{"compound": "monoclinic Al2B2PAs3", "space_group": "Cm", "method": "DFT-HSE06", "calculated min. direct gap [eV]": 1.197}